Calculated properties

1. sodium thallium sulfide (NaTlS) in Pnma, (011) slab: r²SCAN surface energy σ 0.24 J m⁻²
2. La6AuIn2 in P-62m: PBEsol magnetization M 0.00 μB per atom
3. intermetallic Re₈CuAl₅ in P4/mmm: r²SCAN magnetization M 0.00 μB per atom
4. rubidium indium arsenide (Rb₆In₃As₅) in Cmce: r²SCAN+rVV10 D_calc 4.31 g cm⁻³, cohesive energy 2.58 eV per atom